Relaxed structures from a DFT study of these cases:
- an N dangling bond (backed by two Si and one Al) near the interface of Si3N4 on the polar faces of Al0.25Ga0.75N
- an N dangling bond (backed by two Si and one Al) with Se in place of the N near the interface of Si3N4 on the polar faces of Al0.25Ga0.75N

They can include metastable forms and reference structures, such as a clean host or a free molecule. Learned potentials proposed many of the starting structures, and made any amorphous part.

A periodic cell (Al20Ga55H20N145SeSi50, charge +2), relaxed in HSE06:
291
Lattice="11.4786 0 0 -0.4415 11.4701 0 -0.3003 -0.2072 23.7841" pbc="T T T"
H 7.289 10.341 0.028
N 10.198 1.199 0.486
N 0.042 6.633 0.532
N 9.173 4.406 0.681
N 6.994 1.985 0.806
N 3.835 2.714 0.837
N 0.75 3.522 0.845
N 6.086 5.029 0.759
N 10.568 9.688 0.83
N 4.308 11.08 0.781
N 8.307 7.379 0.918
N 5.246 8.049 0.916
N 2.128 8.908 0.851
N 1.641 0.422 0.972
N 3.102 5.811 0.967
N 7.472 10.428 1.015
Ga 8.744 2.504 1.25
Ga 10.142 7.864 1.327
Al 9.255 10.972 1.323
Ga 6.54 0.282 1.431
Ga 3.368 0.897 1.446
Al 0.408 1.682 1.366
Ga 5.689 3.197 1.398
Ga 10.952 4.878 1.392
Ga 7.834 5.581 1.432
Al 4.766 6.278 1.45
Ga 1.791 7.059 1.37
Al 0.843 10.194 1.429
Ga 2.581 4.099 1.454
Ga 6.989 8.637 1.544
Ga 3.905 9.333 1.504
N 9.234 10.951 3.238
N 0.363 1.77 3.28
N 8.799 2.531 3.256
N 10.971 4.863 3.305
N 10.108 7.856 3.289
N 0.868 10.09 3.34
N 6.533 0.222 3.381
N 3.502 0.97 3.394
N 5.666 3.339 3.358
N 2.582 4.068 3.404
N 7.832 5.563 3.359
N 4.834 6.349 3.374
N 1.74 7.131 3.371
N 3.906 9.339 3.431
N 6.954 8.629 3.454
Ga 1.694 0.463 3.908
Ga 10.103 1.256 3.936
Ga 7.006 2.034 3.917
Ga 9.209 4.307 3.939
Al 3.049 5.846 3.903
Ga 10.551 9.66 3.922
Ga 3.909 2.773 3.983
Ga 0.809 3.539 3.954
Al 6.096 5.076 3.963
Ga -0.026 6.625 3.979
Ga 8.338 7.357 3.964
Al 5.224 8.097 4.015
Al 2.149 8.87 3.996
Ga 7.462 10.449 3.959
Ga 4.353 11.159 4.037
N 3.01 5.868 5.838
N 1.708 0.487 5.894
N 10.107 1.249 5.894
N 7.002 1.991 5.896
N 3.905 2.777 5.936
N 0.785 3.57 5.915
N 9.264 4.33 5.895
N 6.119 5.073 5.852
N -0.019 6.585 5.934
N 8.346 7.386 5.906
N 5.203 8.16 5.904
N 2.181 8.879 5.906
N 10.542 9.673 5.878
N 7.435 10.481 5.915
N 4.382 11.16 6.003
Al 6.572 0.247 6.505
Ga 3.462 0.995 6.547
Ga 0.394 1.766 6.532
Ga 8.778 2.531 6.49
Ga 5.682 3.293 6.508
Ga 2.576 4.083 6.501
Al 10.996 4.83 6.504
Ga 7.885 5.588 6.479
Ga 4.782 6.344 6.494
Al 1.733 7.116 6.47
Ga 10.124 7.893 6.515
Ga 6.995 8.673 6.487
Al 3.908 9.395 6.524
Ga 0.836 10.17 6.517
Ga 9.22 10.938 6.529
N 6.579 0.268 8.42
N 8.782 2.543 8.441
N 11.013 4.823 8.406
N 7.84 5.594 8.422
N 1.742 7.125 8.367
N 6.971 8.668 8.442
N 3.943 9.383 8.447
N 0.429 1.732 8.514
N 5.646 3.331 8.477
N 2.621 4.05 8.475
N 4.838 6.35 8.461
N 10.122 7.932 8.464
N 0.846 10.221 8.497
N 9.219 10.938 8.495
N 3.438 1.04 8.552
Ga 7.004 2.062 9.046
Ga 9.219 4.358 8.993
Al 6.123 5.08 9.033
Ga -0.02 6.631 9.009
Ga 8.333 7.394 9.002
Al 5.258 8.113 8.99
Ga 4.375 11.203 9.003
Al 1.707 0.475 9.116
Ga 10.101 1.262 9.071
Al 3.917 2.822 9.061
Ga 0.855 3.547 9.104
Ga 3.038 5.855 9.074
Ga 2.14 8.888 9.064
Ga 7.438 10.444 9.078
Ga 10.567 9.708 9.159
N 9.222 4.369 10.919
N 6.139 5.064 10.936
N 0.013 6.673 10.94
N 8.361 7.427 10.919
N 5.247 8.129 10.881
N 10.084 1.31 11.022
N 7.069 2.085 11.024
N 3.923 2.823 10.996
N 2.987 5.883 11.034
N 2.182 8.86 11.041
N 4.381 11.18 11.02
N 1.699 0.465 11.081
N 0.835 3.517 11.114
N 7.42 10.468 11.085
N 10.569 9.765 11.185
Ga 3.482 1.021 11.411
Al 3.947 9.366 11.37
Al 8.83 2.634 11.498
Ga 10.991 4.899 11.5
Ga 4.796 6.338 11.548
Ga 6.571 0.334 11.607
Al 0.355 1.736 11.624
Ga 5.696 3.31 11.625
Ga 7.885 5.661 11.56
Ga 10.121 7.911 11.597
Ga 7.002 8.625 11.572
Al 1.695 7.112 11.671
Ga 9.168 11.028 11.702
Ga 2.596 4.11 11.763
Ga 0.921 10.115 11.87
H 0.231 1.469 13.197
N 9.007 2.932 13.307
H 3.849 1.138 13.365
N 10.808 5.165 13.438
N 8.102 5.768 13.484
N 5.028 6.136 13.452
N 10.041 7.798 13.494
N 7.083 8.286 13.473
N 2.95 4.27 13.646
N 1.386 7.093 13.55
N 6.377 0.631 13.671
N 5.49 3.19 13.714
Se 4.178 9.24 13.73
N 9.052 -0.085 13.776
H -0.011 4.489 13.846
N 1.347 9.763 13.834
Si 9.165 4.546 13.899
H 6.463 3.29 14.01
Si 8.471 7.397 14.021
Si -0.214 6.783 14.117
Si 5.662 7.544 14.11
Si 4.542 4.692 14.193
H 0.444 2.587 14.302
H 9.363 10.909 14.334
Si 4.908 1.494 14.422
Si 8.937 1.663 14.402
Si 2.188 8.316 14.422
Si 7.029 11.08 14.57
N 7.248 1.327 14.882
N 0.554 3.329 15.001
Si 2.175 3.858 15.094
Si 0.79 10.583 15.139
N 1.452 0.781 15.408
N 3.472 2.57 15.581
N 9.194 4.291 15.562
N 10.59 10.63 15.603
N 10.043 1.804 15.725
N 8.492 7.836 15.732
N 4.558 0.37 15.81
N 5.729 7.556 15.826
N 6.553 10.112 15.812
N 4.656 4.778 15.924
N -0.379 6.744 15.87
Si 10.592 3.427 16.008
N 2.722 7.958 16.073
Si -0.171 0.784 16.182
Si 2.94 1.08 16.219
H 9.021 5.08 16.169
N 1.933 5.169 16.247
Si 7.055 8.52 16.351
Si 4.547 3.288 16.817
Si 9.829 7.55 16.775
Si 4.344 7.861 16.757
N 1.258 10.006 16.76
Si 5.212 10.805 16.797
H 6.418 1.991 16.92
Si 0.481 5.691 17.015
Si 3.42 5.338 17.059
Si -0.388 10.185 17.209
N 4.211 9.502 17.368
N 11.049 4.153 17.459
Si 2.467 9.11 17.472
N 5.69 2.307 17.553
H 6.821 6.027 17.703
N 2.493 1.352 17.813
N 10.302 8.882 17.826
N -0.162 0.317 17.899
N 6.804 0.075 18.016
N 3.477 3.914 17.996
N 9.411 6.393 17.952
N 4.04 6.636 17.957
N 7.095 8.74 18.039
H 1.815 0.688 18.166
N 0.606 6.702 18.434
Si 7.936 5.968 18.663
Si 2.667 2.697 18.828
Si 7.349 10.339 18.75
Si 10.048 3.857 18.906
Si 5.867 1.251 19.018
N 9.63 2.183 18.994
H 8.621 2.163 19.078
N 8.355 4.407 19.214
Si 10.574 6.478 19.243
N 2.086 8.814 19.198
Si 10.342 0.663 19.325
N 8.96 10.65 19.368
Si 10.091 9.266 19.524
Si 6.498 8.095 19.599
Si 4.27 6.243 19.686
N 4.964 -0.112 19.808
Si 1.599 7.225 19.792
N 3.871 2.233 19.929
N 1.321 3.002 19.861
N 10.938 4.939 19.926
N 5.414 4.864 20.013
N 2.561 5.817 20.122
N 7.493 6.826 20.114
N 4.884 7.892 20.122
N 6.42 2.455 20.212
N 9.891 7.737 20.183
N 6.624 9.729 20.186
Si 7.098 4.046 20.303
N 2.126 0.295 20.371
Si 1.704 10.037 20.443
Si 1.123 4.63 20.487
N -0.041 9.867 20.458
Si 4.907 3.324 20.618
Si 3.763 0.687 20.662
Si 4.773 9.709 20.671
Si 1.119 1.566 20.939
N 10.982 0.898 21.034
H -0.396 10.676 20.982
Si 8.689 7.34 21.336
H 0.155 8.191 21.341
N 0.696 7.328 21.39
N 3.131 9.871 21.528
Si 7.255 10.067 21.784
N 8.368 0.254 22.034
N 7.337 4.308 22.036
N 0.769 4.808 22.192
N 9.544 6.002 22.216
N 8.194 8.716 22.175
N 4.064 0.924 22.331
N 4.501 3.615 22.259
N 5.521 10.123 22.267
H 7.562 0.802 22.355
Si 9.804 1.234 22.409
N 1.662 2.274 22.415
N 10.101 3.013 22.389
H 5.438 6.117 22.373
Si -0.17 6.218 22.502
Si 8.952 4.384 22.694
Si 5.751 4.736 22.792
Si 4.049 10.815 22.82
Si 3.416 2.393 22.906
Si 0.36 3.331 22.908
H 1.901 8.695 23.616
H 10.23 9.468 23.592
H 7.95 7.346 23.694
H 4.974 7.901 23.681

A periodic cell (Al20Ga55H20N145SeSi50, charge +1, net moment 1 μB), relaxed in HSE06:
291
Lattice="11.4786 0 0 -0.4415 11.4701 0 -0.3003 -0.2072 23.7841" pbc="T T T"
H 7.293 10.328 0.024
N 10.199 1.202 0.48
N 0.041 6.633 0.533
N 9.174 4.408 0.68
N 6.994 1.984 0.802
N 3.834 2.717 0.833
N 0.751 3.524 0.839
N 6.088 5.029 0.759
N 2.127 8.905 0.845
N 10.567 9.686 0.825
N 4.307 11.08 0.778
N 8.307 7.377 0.917
N 5.246 8.047 0.913
N 1.64 0.421 0.963
N 3.102 5.811 0.964
N 7.473 10.426 1.011
Ga 8.745 2.502 1.245
Ga 10.143 7.862 1.327
Al 9.255 10.972 1.318
Ga 6.54 0.28 1.424
Ga 3.367 0.898 1.438
Al 0.408 1.683 1.359
Ga 5.689 3.196 1.393
Ga 10.953 4.876 1.392
Ga 7.834 5.578 1.434
Al 4.766 6.274 1.448
Ga 1.79 7.057 1.369
Al 0.842 10.193 1.422
Ga 2.58 4.099 1.453
Ga 6.989 8.635 1.541
Ga 3.904 9.332 1.498
N 9.235 10.946 3.234
N 0.363 1.766 3.273
N 8.798 2.524 3.252
N 10.97 4.855 3.305
N 10.108 7.849 3.287
N 0.867 10.084 3.331
N 6.532 0.214 3.374
N 3.5 0.964 3.386
N 5.666 3.332 3.353
N 2.579 4.062 3.401
N 7.832 5.555 3.359
N 4.833 6.339 3.371
N 1.738 7.123 3.369
N 3.903 9.331 3.424
N 6.954 8.621 3.451
Ga 1.691 0.457 3.905
Ga 10.104 1.251 3.935
Ga 7.004 2.026 3.917
Ga 9.209 4.297 3.942
Al 3.047 5.838 3.906
Ga 10.552 9.654 3.922
Ga 3.909 2.767 3.979
Ga 0.808 3.531 3.959
Al 6.095 5.066 3.964
Ga -0.028 6.616 3.982
Ga 8.338 7.348 3.965
Al 5.221 8.088 4.01
Al 2.145 8.863 3.994
Ga 7.462 10.443 3.957
Ga 4.35 11.152 4.031
N 3.007 5.855 5.837
N 1.701 0.476 5.884
N 10.108 1.239 5.89
N 6.999 1.977 5.893
N 3.903 2.768 5.925
N 0.784 3.556 5.918
N 9.262 4.314 5.894
N 6.118 5.057 5.851
N -0.023 6.57 5.934
N 8.347 7.37 5.903
N 5.2 8.143 5.894
N 2.173 8.866 5.9
N 10.543 9.661 5.875
N 7.435 10.467 5.91
N 4.377 11.145 5.991
Al 6.567 0.23 6.505
Ga 3.455 0.986 6.541
Ga 0.394 1.752 6.546
Ga 8.775 2.515 6.496
Ga 5.678 3.276 6.516
Ga 2.576 4.069 6.511
Al 10.992 4.815 6.513
Ga 7.884 5.571 6.484
Ga 4.78 6.328 6.495
Al 1.729 7.102 6.473
Ga 10.123 7.882 6.52
Ga 6.992 8.655 6.481
Al 3.903 9.378 6.516
Ga 0.835 10.163 6.527
Ga 9.222 10.928 6.527
N 6.57 0.241 8.413
N 8.778 2.521 8.442
N 11.005 4.804 8.412
N 7.839 5.568 8.424
N 1.735 7.104 8.366
N 6.968 8.639 8.428
N 3.933 9.353 8.426
N 3.427 1.031 8.517
N 0.43 1.715 8.527
N 5.641 3.306 8.481
N 2.621 4.031 8.48
N 4.835 6.326 8.457
N 10.12 7.92 8.466
N 0.847 10.215 8.505
N 9.225 10.928 8.483
Ga 9.213 4.329 9.013
Al 6.119 5.055 9.039
Ga -0.026 6.612 9.017
Ga 8.33 7.37 9.003
Al 5.252 8.092 8.985
Ga 4.341 11.186 8.985
Ga 10.1 1.248 9.091
Ga 7.001 2.033 9.054
Al 3.909 2.79 9.084
Ga 0.854 3.532 9.119
Ga 3.035 5.836 9.083
Ga 2.133 8.868 9.064
Ga 7.446 10.415 9.057
Al 1.725 0.468 9.153
Ga 10.565 9.701 9.17
N 9.21 4.33 10.94
N 6.138 5.034 10.938
N 0.002 6.651 10.945
N 8.359 7.394 10.915
N 5.24 8.102 10.872
N 4.32 11.136 10.942
N 10.084 1.3 11.041
N 7.059 2.025 11.029
N 3.919 2.796 11.006
N 2.983 5.867 11.039
N 2.162 8.832 11.036
N 7.447 10.418 11.035
N 1.718 0.462 11.114
N 0.834 3.508 11.121
N 10.56 9.759 11.193
Al 3.929 9.341 11.35
Ga 6.53 0.223 11.507
Al 8.808 2.596 11.546
Ga 10.98 4.877 11.515
Ga 3.512 1.003 11.601
Al 0.363 1.726 11.643
Ga 5.694 3.271 11.623
Ga 7.879 5.636 11.573
Ga 4.795 6.31 11.56
Ga 10.114 7.901 11.596
Ga 6.999 8.599 11.563
Al 1.686 7.091 11.678
Ga 9.152 11.028 11.729
Ga 2.603 4.089 11.78
Ga 0.919 10.11 11.875
H 0.233 1.508 13.218
H 3.981 1.188 13.341
N 6.229 0.165 13.392
N 8.944 2.93 13.359
N 10.787 5.161 13.448
N 8.091 5.765 13.495
N 5.04 6.094 13.46
N 10.027 7.796 13.49
N 7.068 8.261 13.458
N 1.368 7.083 13.555
N 5.56 3.16 13.72
N 2.943 4.274 13.659
Se 4.158 9.202 13.71
N 9.033 -0.021 13.823
N 1.337 9.755 13.838
H -0.028 4.492 13.867
Si 9.147 4.545 13.921
H 6.527 3.376 13.974
Si 8.458 7.397 14.019
Si -0.231 6.784 14.12
Si 5.656 7.517 14.107
Si 4.542 4.648 14.213
H 0.433 2.622 14.32
Si 5.374 1.361 14.38
Si 2.177 8.309 14.421
H 9.339 10.97 14.377
Si 8.863 1.705 14.52
Si 6.983 11.154 14.528
N 0.538 3.367 15.017
N 7.215 1.366 15.058
Si 2.161 3.886 15.124
Si 0.798 10.598 15.139
N 1.476 0.793 15.394
N 9.184 4.307 15.589
N 10.6 10.662 15.603
N 3.365 2.698 15.679
N 8.485 7.852 15.727
N 4.622 0.441 15.76
N 10.059 1.835 15.773
N 5.73 7.577 15.822
N 6.567 10.145 15.79
N 4.674 4.812 15.943
N -0.39 6.767 15.874
Si 10.594 3.455 16.032
N 2.725 7.977 16.076
Si -0.141 0.813 16.186
Si 2.983 1.15 16.155
H 9.008 5.099 16.19
N 1.93 5.218 16.262
Si 7.05 8.562 16.329
Si 4.349 7.892 16.75
Si 4.513 3.319 16.83
Si 9.816 7.572 16.773
N 1.251 10.01 16.76
Si 5.235 10.839 16.772
H 6.392 2.03 16.927
Si 0.481 5.727 17.021
Si 3.421 5.37 17.067
Si -0.39 10.206 17.204
N 4.213 9.543 17.348
N 11.05 4.196 17.475
Si 2.472 9.135 17.466
N 5.665 2.335 17.569
H 6.812 6.048 17.707
N 2.568 1.339 17.795
N 10.294 8.904 17.823
N -0.15 0.33 17.904
N 6.816 0.105 18.019
N 3.481 3.973 18.049
N 9.402 6.42 17.958
N 4.045 6.673 17.96
N 7.091 8.768 18.027
H 1.998 0.612 18.2
N 0.599 6.732 18.446
H 8.66 2.158 18.747
Si 7.928 5.987 18.664
Si 7.354 10.361 18.745
Si 2.667 2.709 18.806
Si 10.051 3.883 18.919
Si 5.871 1.268 19.012
N 9.637 2.207 19.005
N 8.351 4.423 19.21
Si 10.567 6.503 19.245
N 2.095 8.836 19.2
Si 10.348 0.684 19.316
N 8.963 10.671 19.37
Si 10.092 9.288 19.52
Si 6.499 8.119 19.586
Si 4.27 6.265 19.681
N 4.965 -0.09 19.81
N 1.306 3.016 19.84
Si 1.599 7.25 19.797
N 10.933 4.966 19.939
N 3.836 2.264 19.958
N 5.418 4.891 20.026
N 2.56 5.845 20.13
N 7.491 6.852 20.114
N 4.887 7.917 20.122
N 6.4 2.471 20.216
N 9.891 7.761 20.188
N 6.628 9.751 20.181
Si 7.098 4.048 20.301
N 2.129 0.309 20.368
Si 1.707 10.052 20.442
Si 1.126 4.646 20.478
N -0.038 9.882 20.462
Si 4.894 3.351 20.612
Si 3.764 0.711 20.661
Si 4.775 9.727 20.665
Si 1.123 1.587 20.923
N 10.986 0.921 21.025
H -0.391 10.697 20.978
Si 8.685 7.362 21.335
N 0.694 7.35 21.401
H 0.151 8.211 21.354
N 3.133 9.882 21.531
Si 7.256 10.086 21.779
N 8.369 0.27 22.031
N 7.341 4.314 22.036
N 0.772 4.82 22.189
N 9.541 6.018 22.219
N 8.192 8.735 22.181
H 7.563 0.82 22.346
N 4.064 0.934 22.334
N 4.502 3.633 22.262
N 5.524 10.14 22.264
Si 9.806 1.249 22.396
N 1.665 2.289 22.404
N 10.104 3.027 22.388
H 5.452 6.131 22.383
Si -0.171 6.23 22.498
Si 8.953 4.396 22.692
Si 5.756 4.744 22.789
Si 4.048 10.824 22.815
Si 3.418 2.406 22.899
Si 0.364 3.343 22.902
H 1.899 8.689 23.61
H 10.223 9.464 23.587
H 7.951 7.339 23.693
H 4.975 7.896 23.678
